Computed values

HSE06 on r2SCAN geometries run on a-InGaZnO4 (cooling rate 3 K/ps), O atom (bonded to 1 In and 2 Ga; 3.22 Å from the defect) at an O vacancy (charge 0; the missing O was bonded to 2 In and 1 Zn; nearest metals Zn at 1.6 Å, In at 1.9 Å, In at 1.9 Å, Ga at 3.3 Å and Zn at 3.6 Å) (remark: such values missed their lab check; a learned potential made the glass) finished: ¹⁷O QCC (C_Q) = 5.55 MHz